At the r2SCAN level, Mo₂Al₃ [I4/mmm] shows a bulk modulus of 155 GPa. At the r2SCAN+D3(BJ) level, C₆H₄F₄Br₂P₂ [P1̄] shows a hole mass (harmonic mean over directions) of 2.458 m_e. At the HSE06 level, Pd₃Ni₃GeSi₅ [P4mm] (uniaxially strained by -1.2% along [110]) shows a density of states within about 0.4 eV of the Fermi level of 0.227 states/eV per atom, an energy relative to the unstrained cell of 1.559 meV/atom and a uniaxial stress, positive in tension of -3.114 GPa. According to r2SCAN, TmCd₃ [Pm3̄m] has a density of states within about 0.2 eV of the Fermi level of 2.153 states/eV per atom, a mean Fermi velocity of 2.210 10⁵ m/s, a spin polarisation near the Fermi level of -72.35 % and a largest spin moment on one atom of 1.397 μB. At the r2SCAN+D3(BJ)-ATM+SOC level, TaWSSe3 [P-3m1] shows a density of states within about 0.4 eV of the Fermi level of 0.306 states/eV per atom. At the HSE06 level, LaAlSiO [P6₃mc] shows a volume of 19.6 Å³/atom. According to r2SCAN+D3(BJ), C₄Se₆ [P2₁/c] (remark: doubtful) has an electron effective mass of 1.39 m_e. According to HSE06+D3(BJ), C14H18Br2N2Pd [P-1] (at 4 GPa) has a theoretical smallest direct gap of 3.911 eV. According to r2SCAN, HfZr₂N₂ [Immm] has a density of 8.966 g/cm³, a mean distance to the nearest neighbour of 2.256 Å, a lattice constant a of 3.239 Å, a lattice constant b of 4.532 Å, a lattice constant c of 9.813 Å and a mean distance from the Zr site to its 4 nearest neighbours of 2.270 Å. According to HSE06, Ba₂Ag₆In [P3̄m1] has a formation energy of -0.20 eV/atom. According to LDA, cadmium metaborate [I4/m] has an electron effective mass of 0.61 m_e. At the PBEsol level, ZrCo₅ [P6/mmm] (remark: without LO-TO splitting) shows a highest zone-center phonon of 343 cm-1. According to HSE06, Lu₄BiSbS₄ [P4/mmm] (at the lattice parameters of Gd₄BiSbS₄) has a theoretical band gap of 0.00 eV. According to MACE-MPA-0 (machine-learned potential), Co₃Ir₄ [I4/mmm] has a shear modulus (Hill average) of 162.5 GPa, a Young's modulus (Hill average) of 411.9 GPa, an elastic constant C11 of 557.6 GPa, an elastic constant C12 of 125.0 GPa, an elastic constant C13 of 220.2 GPa and an elastic constant C33 of 417.1 GPa. According to r2SCAN+rVV10, FeMnCo₂Pt₈ [P3̄1m] has a volume of 14.3 Å³/atom. At the SevenNet-l3i5 (machine-learned potential) level, TiIr2 [I41/amd] shows a shear modulus (Hill average) of 86.62 GPa, a Young's modulus (Hill average) of 233.7 GPa, an elastic constant C11 of 356.4 GPa, an elastic constant C12 of 224.8 GPa, an elastic constant C13 of 215.9 GPa and an elastic constant C33 of 304.1 GPa. According to PET-OMAD-S (machine-learned potential), YPdAl₅ [P4/mmm] (uniaxially strained by -0.5% along [100]) has a volume of 17.9 Å³/atom. According to HSE06+D3(BJ), selenium [P4₂/mnm] (P = 4 GPa) has a density of states within about 0.2 eV of the Fermi level of 0.514 states/eV per atom and a mean Fermi velocity of 8.728 10⁵ m/s. At the PET-OMAD-S (machine-learned potential) level, Ge₂CuS₃ [P3̄m1] shows a volume of 16.8 Å³/atom. According to PET-OMAD-S (machine-learned potential), CdSnBr₆ [R3̄] has a volume of 29.1 Å³/atom. At the DD-r2SCANH level, Ba₃ZnO₄ [Amm2] shows an onset of strong absorption (10 per μm) of 4.969 eV, a reflectance at 589 nm of 8.966 %, a refractive index at 589 nm of 1.855, an extinction coefficient at 589 nm of 0.000, a refractive index at 193 nm of 2.284 and an extinction coefficient at 193 nm of 0.315. According to rMS-RPBEl, YSc₄AlN₆ [P3m1] has an electron effective mass of 0.25 m_e. At the mBJ level, Ba₂La₂O₅ [P2₁/c] (-0.75% (001) biaxial strain) shows a theoretical band gap of 4.69 eV. According to PET-OMat-S+D3(BJ) (machine-learned potential), TaMnCoAl [F4̄3m] (remark: without LO-TO splitting) has a highest zone-center phonon of 345 cm-1. At the PET-OMat-S (machine-learned potential) level, TaGeSb [P4/nmm] shows a volume of 19.5 Å³/atom. At the PBEsol level, ordered Ga₀.₂Al₀.₈N [I4/m] (uniaxially strained by -1.5% along [100]) shows an electron effective mass of 0.40 m_e. At the MACE-MPA-0 (machine-learned potential) level, CdGa₂SiO₆ [R3] shows a bulk modulus of 185 GPa. According to evGW0@PBEsol, Ba₂TiGeO₆ [P4/mmm] has an onset of strong absorption (10 per μm) of 5.075 eV, a reflectance at 589 nm of 13.38 %, a refractive index at 589 nm of 2.153, an extinction coefficient at 589 nm of 0.000, a refractive index at 193 nm of 1.784 and an extinction coefficient at 193 nm of 1.218. According to AM05, NbAu₃ [Pmmn] (remark: doubtful: it includes the strain energy of another functional's geometry) has a formation energy of -0.09 eV/atom. At the rVV10 level, C3H5Br5NNb [Pna21] shows a volume of 19.1 Å³/atom. At the PET-OMat-S (machine-learned potential) level, Zr₂PtPd₃Si₄ [P4̄m2] shows a lowest optical phonon at the zone centre (negative if imaginary) of 57.24 cm⁻¹. At the PET-OMat-S (machine-learned potential) level, Mg₂Sc₂Co [I4/mmm] shows an elastic constant C44 of 43.00 GPa, a Poisson's ratio (Hill average) of 0.256, a longitudinal speed of sound in a polycrystal of 5.349 km/s, a transverse speed of sound in a polycrystal of 3.065 km/s and an elastic Debye temperature of 372.3 K.